Calculated properties

r²SCAN on HSE06 geometries predicts that the $\mathrm{Mg_{C}}$-$\mathrm{O_{C}}$ associate in cubic diamond (C) (charge -1, spin 1/2, about Cs symmetry, nucleus: C with 4 C at 1.53 to 1.55 Å, 2.32 Å from the atom with the most spin, mean of 2 alike) (remark: in a test radical the isotropic part was over 25% off the all-electron value) has an isotropic ¹³C hyperfine coupling a of 46.9 MHz and an axial ¹³C hyperfine coupling b (A∥ = a + 2b) of 5.06 MHz.

DD-PBE0 on HSE06 geometries predicts that the $\mathrm{Rh_{Si}}$ defect in 3C-SiC (F$\bar{4}$3m) (3C polytype, charge -1, spin 1, about Cs symmetry, nucleus: C with 4 Si at 1.88 to 1.90 Å, 4.76 Å from the atom with the most spin, mean of 4 alike, the higher in isotropic coupling's size of 2 such) (remark: the ground state is unsure) has an isotropic ¹³C hyperfine coupling a of 7.50 MHz, an axial ¹³C hyperfine coupling b (A∥ = a + 2b) of 0.42 MHz and a net spin on the atom (in its Voronoi cell) of 0.009 electrons.